CH3CH2I adsorbed on Ru(0001) precovered with 1.3 hfac per nm², 1.59 nm² cell, hfac: hexafluoroacetylacetonate
functional: rev-vdW-DF2
shortest I-Ru distance (adsorbate I, surface Ru): 2.70 Å
carbon–hydrogen bond length in the adsorbate: 1.10 Å
d(C–C) in the adsorbate: 1.50 Å
carbon–iodine bond length in the adsorbate: 2.27 Å